Crystal & Case & Functional & Remark & Energy relative to the starting structure at path length s = 0.31 Å [meV per 5-atom cell] & Energy relative to the starting structure at path length s = 0.6 Å [meV per 5-atom cell] & Energy relative to the starting structure at path length s = 0.88 Å [meV per 5-atom cell] & Energy relative to the starting structure at path length s = 1.17 Å [meV per 5-atom cell] & Energy relative to the starting structure at path length s = 1.46 Å [meV per 5-atom cell] & Energy relative to the starting structure at path length s = 1.75 Å [meV per 5-atom cell] \\
\hline
monolayer of Al2SeTe2 adopting the α-In2Se3 structure, layer sequence Te–Al–Se–Al–Te from top to bottom & uniform P reversal with clamped lattice, initial state with the 4-coordinated metal below and the 6-coordinated metal above, s the all-atom path length & r²SCAN+rVV10 & not checked against measurements & 7.7 & 24.8 & 51.0 & 78.1 & 98.1 & 109.4 \\